First-principles data

Calculations on tetragonal MnO2 in P42nm, tetragonal ([110] axis strained by +1%, remaining dimensions unchanged) with PBE yield a CBM effective mass of 1.35 mₑ.